non-crystalline InGaZnO₄ formed by cooling at 270 kelvin per picosecond, In atom (neighbours O at 2.12, 2.21, 2.22, 2.25 and 2.46 Å; H at 1.79 Å; nearest metal Ga at 3.09 Å; 1.79 Å from the defect) at an O vacancy holding two H (charge 0; as two H on metals; the missing O was bonded to 2 In, 1 Ga and 1 Zn; nearest metals Ga at 1.8 Å, In at 2.2 Å, In at 2.3 Å, Zn at 2.3 Å and In at 3.6 Å) | LAK on r2SCAN geometries (remark: such values missed their lab check, which had only other elements; a learned potential made the glass) | C_Q(¹¹⁵In): -344 MHz | asymmetry parameter η of the electric field gradient tensor: 0.40